First-principles data

We ran DFT-r2SCAN on an O atom (bonded to 1 Ga and 2 Zn; to 1 In, 1 Ga and 1 Zn without the defect; 2.76 Å from the defect) at interstitial H (charge -1; as H on metal; nearest metals Zn at 1.7 Å, In at 1.9 Å, Zn at 2.6 Å, In at 3.2 Å and In at 3.3 Å) in amorphous 5:1:3 indium-gallium-zinc oxide (remark: such values missed their lab check; a learned potential made the glass; usually not the lowest form at this charge; includes a lasting rearrangement of the glass) and found that its ¹⁷O quadrupolar coupling constant C_Q is 4.45 MHz and its EFG asymmetry parameter η is 0.87.
We ran HSE06 on r2SCAN geometries on an O atom (bonded to 3 In and 1 Ga at 2.00 to 2.19 Å) in amorphous 3:2:1 indium-gallium-zinc oxide (sample 6, generated by quenching, no defect introduced) (remark: such values missed their lab check; a learned potential made the glass; the sign means little, as η is near 1) and found that its ¹⁷O quadrupolar coupling constant C_Q is 3.40 MHz.
We ran HSE06 on r2SCAN geometries on an O atom (bonded to 2 In and 1 Ga; 3.73 Å from the defect) at an O vacancy with one H 3.2 Å away (charge -1; as H on metal; the missing O was bonded to 3 In and 1 Ga; the metals nearest to the vacant site are Ga at 1.7 Å, In at 1.8 Å, In at 2.5 Å, Ga at 3.6 Å and Ga at 3.7 Å) in amorphous In-Ga-O with In:Ga = 1:1 (remark: such values missed their lab check; a learned potential made the glass; metals trap two of the electrons, and in HSE06 such forms are almost never as stable as charge +1) and found that its ¹⁷O quadrupolar coupling constant C_Q is 3.93 MHz.
When an O atom (bonded to 1 In, 1 Ga and 1 Zn; 3.06 Å from the defect) at an O vacancy with one H 3.5 Å away (charge -1; as H on metal; the missing O was bonded to 3 In and 1 Ga; the metals nearest to the vacant site are In at 1.6 Å, In at 1.8 Å, In at 2.2 Å, Zn at 3.5 Å and Ga at 3.6 Å) in amorphous InGaZnO4 is calculated with HSE06 on r2SCAN geometries (remark: such values missed their lab check; a learned potential made the glass; metals trap two of the electrons, and in HSE06 such forms are almost never as stable as charge +1; the sign means little, as η is near 1), the ¹⁷O quadrupolar coupling constant C_Q is 5.10 MHz.
When an O atom (bonded to 1 In and 2 Ga; to 2 In and 1 Ga without the defect; 2.47 Å from the defect) at interstitial H (charge -1; as H on metal; nearest metals In at 1.8 Å, In at 2.1 Å, Ga at 2.7 Å, Ga at 2.8 Å and In at 3.2 Å) in amorphous 2:3:1 indium-gallium-zinc oxide is calculated with HSE06 on r2SCAN geometries (remark: such values missed their lab check; a learned potential made the glass; the structure isn't a minimum in HSE06; usually not the lowest form at this charge; includes a lasting rearrangement of the glass), the ¹⁷O quadrupolar coupling constant C_Q is 5.18 MHz.
We ran HSE06 on r2SCAN geometries on an O atom (bonded to 3 Ga at 1.84 to 1.95 Å) in amorphous Ga-Zn-O with Ga:Zn = 2:1 (sample 5, generated by quenching, no defect introduced) (remark: such values missed their lab check; a learned potential made the glass) and found that its ¹⁷O quadrupolar coupling constant C_Q is 6.05 MHz.
When an O atom (bonded to 4 In at 2.09 to 2.28 Å) (the higher in coupling of 2 such) in amorphous In-Zn-O with In:Zn = 5:1 (sample 5, generated by quenching, no defect introduced) is calculated with DFT-r2SCAN (remark: such values missed their lab check; a learned potential made the glass), the ¹⁷O quadrupolar coupling constant C_Q is 2.36 MHz and the EFG asymmetry parameter η is 0.81.
When an O atom (bonded to 1 Ga and 2 Zn; 3.71 Å from the defect) at an O vacancy holding two H (charge 0; as two H on metals; the missing O was bonded to 2 Ga and 1 Zn; nearest metals Ga at 1.8 Å, Ga at 2.1 Å, Zn at 2.1 Å, Ga at 3.5 Å and Zn at 3.7 Å) in amorphous Ga-Zn-O with Ga:Zn = 1:1 is calculated with HSE06 on r2SCAN geometries (remark: such values missed their lab check; a learned potential made the glass), the ¹⁷O quadrupolar coupling constant C_Q is 4.53 MHz.
When an O atom (bonded to 3 In and 1 Ga; 3.97 Å from the defect) at an O vacancy holding two H (charge 0; as two H on metals; the missing O was bonded to 2 In and 2 Ga; nearest metals In at 1.9 Å, Ga at 2.1 Å, In at 2.1 Å, Ga at 2.9 Å and Ga at 3.4 Å) in amorphous In-Ga-O with In:Ga = 2:1 is calculated with DFT-r2SCAN (remark: such values missed their lab check; a learned potential made the glass; includes a lasting rearrangement of the glass; the sign means little, as η is near 1), the ¹⁷O quadrupolar coupling constant C_Q is -1.57 MHz and the EFG asymmetry parameter η is 0.92.
We ran LAK on r2SCAN geometries on an O atom (bonded to 2 In and 2 Zn; 3.18 Å from the defect) at interstitial H (charge +1; as a hydroxyl; nearest metals Zn at 2.4 Å, Zn at 2.4 Å, Zn at 2.6 Å, In at 2.6 Å and In at 2.9 Å) in amorphous In-Zn oxide (In:Zn = 1:3) (remark: such values missed their lab check; a learned potential made the glass) and found that its ¹⁷O quadrupolar coupling constant C_Q is 2.27 MHz.
We ran HSE06 on r2SCAN geometries on an O atom (bonded to 2 In and 1 Ga at 1.82 to 2.10 Å) in amorphous In-Ga-O with In:Ga = 1:2 (sample 8, generated by quenching, no defect introduced) (remark: such values missed their lab check; a learned potential made the glass) and found that its ¹⁷O quadrupolar coupling constant C_Q is 5.86 MHz.
When an O atom (bonded to 3 Ga; 3.29 Å from the defect) at interstitial H (charge +1; as a hydroxyl; nearest metals Zn at 2.4 Å, Zn at 2.4 Å, Zn at 2.4 Å, Ga at 2.6 Å and Zn at 2.8 Å) in amorphous Ga-Zn-O with Ga:Zn = 1:2 is calculated with LAK on r2SCAN geometries (remark: such values missed their lab check; a learned potential made the glass; includes a lasting rearrangement of the glass), the ¹⁷O quadrupolar coupling constant C_Q is 5.58 MHz.
When an O atom (bonded to 4 In; 2.29 Å from the defect) at an O vacancy holding two H (charge +2; as one H on metal and a hydroxyl; the missing O was bonded to 3 In and 1 Ga; nearest metals In at 2.1 Å, Ga at 2.2 Å, In at 2.2 Å, In at 2.5 Å and In at 3.4 Å) in amorphous In-Ga-O with In:Ga = 3:1 is calculated with HSE06 on r2SCAN geometries (remark: such values missed their lab check; a learned potential made the glass; the sign means little, as η is near 1), the ¹⁷O quadrupolar coupling constant C_Q is -2.06 MHz.
We ran DFT-r2SCAN on an O atom (bonded to 3 In and 1 Zn at 2.04 to 2.24 Å) in amorphous In-Zn-O with In:Zn = 2:1 (sample 8, generated by quenching, no defect introduced) (remark: such values missed their lab check; a learned potential made the glass) and found that its ¹⁷O quadrupolar coupling constant C_Q is 1.37 MHz and its EFG asymmetry parameter η is 0.59.
When an O atom (bonded to 4 In at 2.09 to 2.60 Å) in amorphous In-Ga-Zn oxide (In:Ga:Zn = 10:1:1) (defect-free, quenched sample 6) is calculated with HSE06 on r2SCAN geometries (remark: such values missed their lab check; a learned potential made the glass), the ¹⁷O quadrupolar coupling constant C_Q is -2.39 MHz.
When an O atom (bonded to 2 In, 1 Ga and 1 Zn; 2.75 Å from the defect) at an O vacancy holding one H (charge -1; as H on metal; the missing O was bonded to 1 In, 2 Ga and 1 Zn; nearest metals Ga at 1.6 Å, Ga at 1.6 Å, Zn at 2.1 Å, In at 2.1 Å and In at 3.7 Å) in amorphous 2:1:1 indium-gallium-zinc oxide is calculated with HSE06 on r2SCAN geometries (remark: such values missed their lab check; a learned potential made the glass; it may ionize in a larger cell; metals trap two of the electrons, and in HSE06 such forms are almost never as stable as charge +1), the ¹⁷O quadrupolar coupling constant C_Q is 2.55 MHz.